| formula | method | remark | thermodynamic threshold (T = 0 K) [eV] |
|---|---|---|---|
| gas-phase dissociative electron attachment e⁻ + Si(SiMe3)F3 → Si(SiMe3)F2⁻ + F | r2SCAN-D4//ωB97X-D3(BJ) | not checked against measurements | 5.34 |
| gas-phase dissociative electron attachment e⁻ + BMe2(iPr) → BMe2⁻ + iPr | B2GP-PLYP-D3(BJ)//ωB97X-D3(BJ) | not checked against measurements | 4.03 |
| electron-impact ion-pair formation from gas-phase Ru(CO)(PF<sub>3</sub>) yielding Ru(CO)⁺ and PF<sub>3</sub>⁻ | r2SCAN-D4//ωB97X-D3(BJ) | not checked against measurements; a ground state's spin is unsure | 9.80 |
| gas-phase dissociative electron attachment e⁻ + ZnMe(CF3) → ZnMe⁻ + CF3 | B2GP-PLYP-D3(BJ)//ωB97X-D3(BJ) | not checked against measurements | 2.38 |